Calculated properties

[HSE06 on r2SCAN geometries] amorphous In₂O₃, In atom (bonded to 5 O and 1 H; to 5 O without the defect; 1.90 Å from the defect) at an O vacancy holding one H (charge +1; as H on metal; the missing O was bonded to 4 In; nearest metals In at 1.9 Å, In at 2.2 Å, In at 2.2 Å, In at 2.7 Å and In at 3.4 Å) (remark: such values missed their lab check, which had only other elements; a learned potential made the glass): quadrupole coupling C_Q of ¹¹⁵In = -179 MHz
[HSE06] monoclinic gallium(III) oxide, Ir on the Ga site (Ir_Ga), global-minimum configuration found for each charge state (remark: the supercell may bias an open shell's anisotropy; not checked against measurements): change in formation energy at a hydrostatic volume change of -1.5% (charge +1, Fermi level at the valence band top) = 46 meV, change in formation energy at a hydrostatic volume change of +1.5% (charge +1, Fermi level at the valence band top) = -43 meV, change in formation energy at -2% biaxial strain in the (001) plane (charge +1, Fermi level at the valence band top) = 87 meV, change in formation energy at +2% biaxial strain in the (001) plane (charge +1, Fermi level at the valence band top) = -1 meV, change in formation energy at -1% strain under uniaxial stress along [100] (charge +1, Fermi level at the valence band top) = -5 meV, change in formation energy at +1% strain under uniaxial stress along [100] (charge +1, Fermi level at the valence band top) = 8 meV
[r2SCAN with HSE06 band edges] trigonal yttrium oxyfluoride, Pd on the Y site (Pd_Y), μi = μi(pure element) for every species (remark: not checked against measurements): formation energy with Fermi level in mid gap = 9.57 eV, most stable charge with Fermi level in mid gap = -1 e
[r2SCAN+rVV10] H-covered 3C-SiC(001)-2×1, neutral B atom on C's site, 1.52 nm² cell (remark: this method missed its lab check; a carrier lies partly on the slab's underside): segregation energy from the eighth atomic layer to the second atomic layer (negative if favourable) = -0.47 eV, segregation energy from the eighth atomic layer to the fourth atomic layer (between the dimer rows) (negative if favourable) = 0.01 eV, segregation energy from the eighth atomic layer to the fourth atomic layer (under a dimer row) (negative if favourable) = 0.17 eV, segregation energy from the eighth atomic layer to the sixth atomic layer (negative if favourable) = 0.13 eV
[r2SCAN ΔSCF on HSE06 geometries] N-incorporated SiO₂ on 4H-SiC(112̄0), Si atom (bonded to 1 H at 1.49 Å and 4 O at 1.67 to 1.75 Å; bonded to the added H; 3.5 Å into the amorphous SiO2 from the interface) at interstitial H (charge -1; 3.5 Å into the amorphous SiO2 from the interface) in a stack (remark: atoms' shifts narrowly missed their lab check; one small model of the interface; the frozen core made Si's shifts 12% too large in test molecules): core-level Si 2p binding-energy shift (relative to the same atom without the defect) = -2.26 eV
[r2SCAN+rVV10] bare Ir(111), N atom (in C8H20N2Si; bonded to 2 C and Si) of reacted SiH2(NEt2)2 (split into C8H20N2Si (on Ir) and 2 × H (on Ir)), coverage 0.63 per nm² (remark: other products may be lower): shortest bond length N-C = 1.46 Å, longest bond length N-C = 1.47 Å, bond length N-Si = 1.72 Å, height above the adsorbate-free surface's top heavy atom = 3.4 Å
[rev-vdW-DF2] reaction Ru(hfac)2(CO)2* → Ru(hfac)(CO)2* + hfac* on Ru(0001) precovered with 5.0 O per nm², 1.59 nm² cell, hfac: hexafluoroacetylacetonate (remark: this method missed its lab check on clean surfaces' barriers; the barrier may be too high, as the path starts above the reactants' lowest state; any barrier to entering the layer is left out; DFT didn't follow the whole path): energy of the transition state relative to the gas-phase reactant = -1.19 eV
[ωB97X-D3(BJ)] vapor-phase ligand metathesis of WBr₅ with SiCl₄ giving WBr₄Cl and SiBrCl₃: activation entropy at 298 K and 1 bar (from separated reactants, doublet path) = -187.8 J/(mol K), zero-point contribution to the activation enthalpy (from separated reactants, doublet path) = 1.6 kJ/mol
[r2SCAN ΔSCF] amorphous InGaZnO_x (In/Ga/Zn molar ratio 3/2/1), In atom (with a share of the trapped electrons; neighbours O at 2.11, 2.13 and 2.18 Å; nearest metal In at 2.88 Å; 3.01 Å from the defect) at interstitial H (charge -1; as a hydroxyl; nearest metals Ga at 2.6 Å, In at 2.7 Å, In at 2.8 Å, In at 3.0 Å and In at 3.4 Å) (remark: not checked against measurements; a learned potential made the glass; it may ionize in a larger cell; metals trap two of the electrons, and in HSE06 such forms are almost never as stable as charge +1; without the cell's charged background, about 0.2 eV higher per unit of positive charge): core-level In 3d binding-energy shift (relative to its element's mean in the defect-free film) = -0.87 eV
[DD-RSH-CAM] c-boron nitride, Pd interstitial (Pdᵢ) (remark: a lower state may be missing; not converged with the cell's size; less sure for a partly filled d or f shell; this method missed its lab check): transition level above valence band (+2/0) = 2.76 eV, transition level below conduction band (+2/0) = 3.78 eV, transition level above valence band (0/-2) = 5.32 eV, transition level below conduction band (0/-2) = 1.22 eV
[HSE06] α-aluminum oxide, Cl on the O site (Cl_O), μ_tot(q = 0) = 1 μB, μ_tot(q = -1) = 0 μB (remark: one charge is never the lowest (negative U); such values missed their lab check): relaxation energy (charge 0, from the geometry of charge -1) = 1.86 eV, Huang Rhys factor (charge 0, from the geometry of charge -1) = 31, effective phonon energy (charge 0, along the 0/-1 configuration coordinate) = 54 meV, effective phonon energy (charge -1, along the 0/-1 configuration coordinate) = 60 meV, emission width at 0 K (hole capture at charge -1) = 0.84 eV
[r2SCAN on HSE06 geometries] wurtzite GaN in P63mc, interstitial Au, charge 0, spin 1/2, about C1 symmetry, nucleus: N with 4 Ga at 1.93 to 1.98 Å, 3.08 Å from the atom with the most spin: net spin on the atom (in its Voronoi cell) = 0.057 electrons
[HSE06] monoclinic hafnia, Y–Mg complex (Y_Hf–Mg_Hf), global-minimum configuration found for each charge state (remark: not checked against measurements): change in formation energy at a hydrostatic volume change of -1.5% (charge -1, Fermi level at the valence band top) = 140 meV, change in formation energy at a hydrostatic volume change of +1.5% (charge -1, Fermi level at the valence band top) = -104 meV, change in formation energy at -2% biaxial strain in the (001) plane (charge -1, Fermi level at the valence band top) = 309 meV, change in formation energy at +2% biaxial strain in the (001) plane (charge -1, Fermi level at the valence band top) = -352 meV, change in formation energy at -1% strain under uniaxial stress along [100] (charge -1, Fermi level at the valence band top) = 134 meV, change in formation energy at +1% strain under uniaxial stress along [100] (charge -1, Fermi level at the valence band top) = -134 meV
[PBEsol] (101)-oriented alpha-cristobalite SiO₂ with 4.9 Q3 Si-OH surface sites per nm², band of the skeletal bend at C bonded to O and Ru (mixed with the skeletal bend at Ru bonded to six C and O; the highest in wavenumber of 3 such; 2 modes per cell) at the reacting site after the step Ru(chd)(CO)3 → Ru(chd)(CO)2* + CO (chd = 1,3-cyclohexadiene), simulation cell of 1.6 nm² (remark: not checked against measurements; the product may have lower forms): infrared intensity (per cell, field normal to the surface) = 5.6 km/mol
[rev-vdW-DF2] elementary step Mo(NH₃)I₃* → MoI₃* + NH₃* on the Mo/N termination of β-Mo₂N(001) (remark: this method puts whole depositions too far uphill; close to its periodic image, so may depend on the cell's size; the program warned about an electronic state): reaction energy (each species adsorbed separately) = -0.30 eV
[ωB97M-V/SMD//B3LYP-D4] the first intermediate in the aqueous cleavage of the Si-O bond of Si(OH)3-OH by H3PO4, no further explicit waters, etchant at 1 mol/L, associative path; at this point: adduct: Si-O Wiberg bond order (bond to the leaving group) = 0.70, intrinsic atomic orbital charge on the central Si = 1.91 e, intrinsic atomic orbital charge on the leaving O = -0.89 e